{"formula": "Sc₅InN₆", "sg": "C2/m, monoclinic", "xc": "PBE", "minimum nearest-neighbour distance [Å]": 2.203}